Computed values

formula	symmetry	case	functional	remark	result
pristine InP(110)	-	recoil ejection of In from the surface, kick 25° from the outward normal at a random open azimuth to the In atom, which has 3 In-P bonds to the surface and lies 0.64 Å below the highest atom, 1.47 nm² cell at 0 K, one trajectory after a recoil of 6.631 eV	r2SCAN molecular dynamics	-	upward displacement of the In atom at 18.98 fs 0.56 Å; upward displacement of the In atom at 37.04 fs 1.05 Å; upward displacement of the In atom at 57.46 fs 1.54 Å; upward displacement of the In atom at 79.76 fs 2.02 Å; upward displacement of the In atom at 103.83 fs 2.51 Å; upward displacement of the In atom at 133.05 fs 3.04 Å
bare α-Al2O3(1-102)	-	ordered monolayer of the alcohol C10H5F17O (R-OH → RO* + H*, R = 1H,1H,2H,2H-perfluorodecyl, H* on a surface anion)	BEEF-vdW on rev-vdW-DF2 geometries	this kind of calculation missed its lab check	grafting density σ with minimum energy per molecule (σ = 2.05, 2.74 or 3.08) 2.05 molecules/nm²
F-43m GaAs host with calcium incorporated at 1.56% of the gallium lattice positions (3.4×10²⁰ cm⁻³)	-	periodic array of neutral dopants, at the undoped r2SCAN lattice, no spin-orbit coupling	DFT (r2SCAN)	not checked against measurements	rigid-band EV − EF of the undoped host at the same hole density 0.143 eV; density of states at the Fermi energy for a rigid-band model of the pristine host with equal hole density 3.7e+21 per eV per cm³
reaction Ru(Me-amd)2(CO)2(g) + 1/3 O3(g) → Ru(s) + 2 CH3NC(CH3)NCH2(g) + 2 CO(g) + H2O(g)	-	Me-amd: N,N'-dimethylacetamidinate	RPBE//rev-vdW-DF2	this method missed its lab check, putting depositions too far uphill	reaction energy (electronic) 0.91 eV; ΔrG at 200 °C, pi = 1 bar for every gas -2.04 eV; ΔrG at 300 °C, pi = 1 bar for every gas -2.60 eV; ΔrG at 400 °C, pi = 1 bar for every gas -3.15 eV
(101) surface of α-cristobalite SiO2 with a single-silanol density of 4.9 nm⁻²	-	Hf atom (in a molecule with no bond to the surface; bonded to 12 C) of intact adsorbed HfCp2Me2, coverage 0.61 per nm²	HSE06 ΔSCF on r2SCAN+rVV10 geometries	not checked against measurements; less sure for a transition metal in a compound	core-level Hf 4f7/2 binding-energy shift (relative to Hf bonded to 12 C in gaseous HfCp2Me2) -0.23 eV
hydroxylated monoclinic HfO2(-111) surface bearing 2.3 terminal OH and 2.3 bridging OH per nm²	-	reaction O-H* + NbCl5 → O-NbCl4* + HCl (first ligand exchange), 1.31 nm² cell	r2SCAN+rVV10	a surface atom is also pulled from its site; other bonds change too	ΔZPE (separated reactants → separated products) -0.14 eV
bixbyite indium(III) oxide	-	C_O–W_In center, charge +3, on the In site with 6 O at 2.13 to 2.23 Å, atom: C with 1 O at 1.53 Å, 1 W at 1.90 Å and 2 In at 2.39 to 2.42 Å, part of the defect	DFT (r2SCAN)	-	net Bader charge on C in the ground state -0.58 e
subsurface interstitial F under the Cu(100) surface	-	1.7 F atoms/nm², most stable site 2.15 to 4.3 Å deep	rev-vdW-DF2	-	F local vibrational mode (LVM) frequency, lowest of three, host frozen 253 cm^-1; middle of the three vibrational frequencies of F (host atoms fixed) 261 cm^-1; largest of the three fluorine vibration frequencies in the rigid-lattice approximation 312 cm^-1
cubic zinc telluride	-	V_Zn–V_Zn center, in its lowest form at each charge	hybrid DFT (HSE06)	not checked against measurements	lowest principal value of the defect elastic dipole, q = -2, Fermi energy at the valence-band maximum (expansion positive) -10.2 eV; intermediate principal value of the elastic dipole tensor (positive = expansive) for charge state -2, Fermi level at the VBM -3.7 eV; elastic dipole tensor, max. principal value (q = -2, EF at VBM, > 0 for expansion) -2.8 eV
β-silicon nitride	-	Ge_Si–Mg_Si center, charge -1, spin 1/2, about Cs symmetry, nucleus: Si with 4 N at 1.72 to 1.74 Å, 3.41 Å from the atom with the most spin, mean of 2 alike	hybrid DFT (HSE06)	the isotropic part lacks core polarization	smallest-magnitude principal value of the ²⁹Si hyperfine tensor 2.80 MHz; median-magnitude eigenvalue of A(²⁹Si) 4.06 MHz; ²⁹Si principal hyperfine coupling constant of largest magnitude 4.13 MHz
a-InGaZnO (In:Ga:Zn = 1:4:1)	-	O atom (neighbours Ga at 1.85 Å (which has 4 O), Ga at 1.88 Å (4 O), Ga at 1.89 Å (4 O); 2.5 Å from the defect) at an O vacancy holding one H (charge +1; as H on metal; the missing O was bonded to 3 Ga; nearest metals Ga at 1.8 Å, Ga at 2.0 Å, Ga at 2.5 Å, Ga at 3.4 Å and In at 3.6 Å)	LAK on r2SCAN geometries	such values missed their lab check; a learned potential made the glass	oxygen-17 quadrupolar coupling C_Q 5.02 MHz; asymmetry ηQ of the quadrupole coupling tensor 0.29
(110)-oriented molybdenum with 10.7 × 10¹⁴ hydrogen atoms/cm² added to its bare surface	-	recoil ejection of Mo from the surface, kick along the outward normal to the Mo atom, which has 10 Mo-Mo and 3 Mo-H bonds to the surface and lies 1.06 Å below the highest atom, 0.84 nm² cell at 0 K	r2SCAN molecular dynamics	this method missed its lab check on differences between elements' cohesive energies; it probably has to squeeze past another atom	threshold recoil energy Eth 8.43 eV; threshold recoil energy divided by the unrelaxed removal energy 1.06
gas-phase ligand exchange CrO2Cl2 + Al(N(CH3)2)3 → CrO2(N(CH3)2)Cl + Al(N(CH3)2)2Cl	-	-	ωB97X-D3(BJ)	-	Cr–N internuclear separation for the new bond in the first-listed product 1.75 Å; Mayer bond order of the new Cr-N bond in the first product 1.11; Hirshfeld atomic charge of chromium in product 1 0.68 e; new Al–Cl bond length in the second product 2.10 Å; Mayer bond order (MBO) of the newly formed Al–Cl bond in the second product 1.13; Hirshfeld partial charge q(Al) in the second product 0.57 e
Al–Cl bond scission of AlCl* to Al* + Cl* over Rh(100)	-	-	harmonic transition-state theory on rev-vdW-DF2	this method missed its lab check on barriers	log10 of the forward rate constant in s⁻¹ at 200 °C 4.7; log10 of the forward rate constant in s⁻¹ at 300 °C 6.0; log10 of the forward rate constant in s⁻¹ at 400 °C 6.9; log10 of the reverse rate constant in s⁻¹ at 300 °C, per site at unit coverages 7.3; reactive sticking coefficient at 300 °C (log10) 0.0
the reaction SiH2I2* → SiH2I* + I* on Si-terminated NiSi2(111) precovered with 6.1 I per nm²	-	1.15 nm² cell	RPBE//rev-vdW-DF2	the reactant is unbound in this method, so this means little	forward activation barrier from the adsorbed reactant 1.48 eV
the gas-phase abstraction Pt(CH3)2(cod) + Br → Pt(cyclo[CH2CH2CHCHCH2CHCHCH])(CH3)2 + HBr	-	cod: 1,5-cyclooctadiene	PW6B95-D3(BJ)//ωB97X-D3(BJ)	the same calculation in ωB97M-V missed its lab check on transition metals' reaction enthalpies	ΔH_rxn at 298 K 1.7 kJ mol⁻¹
4H-silicon carbide	P63mc	Mg_Si–C_i center, 4H polytype, charge +1, spin 1/2, on the quasi-cubic site of Si, about Cs symmetry, nucleus: Si with 4 C at 1.87 to 1.88 Å, 2.52 Å from the atom with the most spin, mean of 2 alike	hybrid DFT (HSE06)	-	atomic spin population (Voronoi partitioning) 0.023 electrons; s contribution to the site's PAW-sphere spin magnetisation 0.005 electrons; p-projected spin magnetization within the atom's PAW sphere 0.003 electrons; Nd↑ − Nd↓ in the atom's PAW sphere 0.008 electrons
clean W(110) surface after uptake of 3.5 I atoms/nm²	-	reaction I(g) → I(surface), 0.85 nm² cell	r2SCAN+rVV10	this method missed its lab check	integral reaction energy at this coverage, averaged from zero coverage -3.77 eV
diamond (carbon)	-	manganese on a lattice site, charge +1, spin 1, about C3v symmetry	PBEsol on HSE06 geometries	-	total spin-up minus spin-down population of the C atoms 0.06 electrons; total spin-up minus spin-down population of the Mn atoms 1.94 electrons
β-gallium(III) oxide	C2/m	Ca_Ga–Ge_Ga center, in its lowest form at each charge	hybrid DFT (HSE06)	not checked against measurements	ΔEf (q = 0) at a hydrostatic volume change ΔV/V0 = -1.5% 193 meV; ΔEf (q = 0) at a hydrostatic volume change ΔV/V0 = +1.5% -193 meV; E_form(ε_biax = -2%) − E_form(ε_biax = 0), (001) plane, q = 0 405 meV; E_form(ε_biax = +2%) − E_form(ε_biax = 0), (001) plane, q = 0 -436 meV; formation energy change ΔE_form of the defect in charge state 0 (uniaxial stress ∥ [100], -1% strain) 49 meV; formation energy change ΔE_form of the defect in charge state 0 (uniaxial stress ∥ [100], +1% strain) -50 meV
gaseous SnClBr2	-	name: dibromochlorotin	binary-encounter-Bethe (BEB) theory on G0W0 levels//ωB97X-D3(BJ)	not checked against measurements	Maxwellian EII rate coefficient at kT_e = 2 eV 4.9e-16 m³/s; Maxwellian EII rate coefficient at kT_e = 3 eV 4.1e-15 m³/s; Maxwellian EII rate coefficient at kT_e = 5 eV 2.7e-14 m³/s; Maxwellian EII rate coefficient at kT_e = 10 eV 1.3e-13 m³/s
Si0.5Ge0.5(100)-(2×1), with one H on each dimer atom	-	etch step H(g) → H (on the site's neighbour Si), with none of the surface's bonds parted (the first reaction of H• near the Ge-Si back bond of (*Ge)(*Si)GeH2; once the site has reacted with 1 H2), near the site: one Si that starts bonded to Si at 2.35, Si at 2.37, Si at 2.38 and Ge at 2.39 Å, 1.22 nm² cell	HSE06-D3(BJ)//r2SCAN+rVV10	its k-points omit Γ, so the gap may be too wide; one random arrangement of the alloy	calculated gap between the highest occupied and lowest unoccupied levels of the thin slab before reaction, including surface states 2.15 eV; highest occupied orbital energy of the initial slab on the absolute vacuum scale -5.28 eV; slab conduction band minimum (CBM) including surface states, relative to vacuum, before reaction -3.13 eV; calculated HOMO–LUMO gap of the thin slab with the reaction products adsorbed, including surface states 0.83 eV
slab of Si(100)-(2×1) with each dimer atom capped by one H and HCl subsequently added at an areal density of 5.1 nm⁻²	-	recoil ejection of Cl from the surface, kick along the outward normal to the Cl atom, which has 1 Cl-Si bond to the surface and is outermost, 1.18 nm² cell at 0 K, one trajectory after a recoil of 4.585 eV, the departing fragment being the kicked atoms with any ligands that hung on them, less any that have broken away	r2SCAN molecular dynamics	-	height gained by the departing fragment at t = 297.62 fs 3.52 Å; height gained by the departing fragment at t = 471.42 fs 4.00 Å
Si–N bond-breaking reaction of Si(NH2)(OH)2-NHSiH3 (a cluster representing silicon nitride) with HF and H3PO4 in water	-	3 further explicit waters, etchant at 1 mol/L, its parts already together, associative path	ωB97M-V/C-PCM//B3LYP-D4	this method missed its lab check; no saddle was found, so a constrained structure stands in for it	Gibbs free energy of TS6 (Si-N bond cleavage) relative to the separated reactants at 25 °C -30.8 kJ mol⁻¹